First-principles data

1. Pd₈Pt₄TiZr₃ (space group I4/mmm, no. 139): DFT-r2SCAN ΔH_mix relative to ZrPtPd₂ (P4/mmm) and TiPtPd₂ (P4/mmm) 2.663 meV atom⁻¹